| formula | theory | isochoric specific heat capacity (298 K) [J g⁻¹ K⁻¹] |
|---|---|---|
| grumiplucite (HgBi<sub>2</sub>S<sub>4</sub>) | r2SCAN+rVV10 | 0.220 |